Computed values

compound  symmetry  theory  result
YRh3  #194  r²SCAN  formation energy from the elements -0.6 eV atom⁻¹
CsKBiS2  #7  r²SCAN+rVV10  formation energy from the elements -1.0 eV atom⁻¹
Na2GaAlSe4  I-42m  HSE  computed Eg 3.0 eV
LiSrAl2N3  #12  HSE  formation energy from the elements -1.1 eV atom⁻¹